Computed values

- ZnInGaO₄ (No. 160), arsenic at the gallium position, ordered model, q = +2: DFT (r2SCAN) As off-centering distance d_off 0.01 angstrom
- AlSb, arsenic at the aluminum position, uncharged: DFT (r2SCAN) As off-centering distance d_off 0.02 angstrom
- wurtzite AlN (P63mc), As on Al's site, charge -2, As relaxed off the site: DFT (r2SCAN) As off-centering distance d_off 0.52 angstrom
- MgO, arsenic at the magnesium position, defect charge of +1: DFT (r2SCAN) As off-centering distance d_off 0.00 angstrom
- 4H-SiC, arsenic at the silicon position, 4H, Si(k) site, q = +1: DFT (r2SCAN) As off-centering distance d_off 0.01 angstrom